Computed values

## rhombohedral Cd7S3SeTe3 (R3m), neutral missing Te atom (site 1 of 3), 42 atoms/cell
HSE06 results
calculated largest Eg near the Fermi energy: 0.588 eV
calculated gap between the highest occupied and lowest unoccupied levels: 0.588 eV